First-principles data

| Compound | Symmetry | Case | Functional | Remark | Surface energy [J/m2] | observed |
|---|---|---|---|---|---|---|
| tetragonal AgSn5Sb4 | I4/mmm, #139 | (100) facet, 9.0 Å film | DFT-r2SCAN | - | 0.36 | - |
| La2SbO2 | I4/mmm | (100) surface, 8.0 Å film | SevenNet-l3i5 (machine-learned potential) | - | 0.70 | - |
| hexagonal EuPdP | P63/mmc, #194 | (11-20) facet, 4.1 Å film | DFT-HSE06 | doubtful: it includes the strain energy of another functional's geometry | 1.13 | - |
| cubic aluminum | Fm-3m, #225 | (001) facet, 6.0 Å film | PET-OMAD-S (machine-learned potential) | - | 1.09 | Al (Fm-3m): mean surface energy 0.98 J/m² (crystal-vapor) |